DFT results

Mo₂WNbS₈ in P6̄m2, no. 187 by GFN1-xTB (tight binding) (remark: doubtful: the cell and its end members may not have kept one structure) => energy of mixing ΔE_mix (reference states: WMoS₄ and NbMoS₄, both in space group P6̄m2) -3.075 meV/atom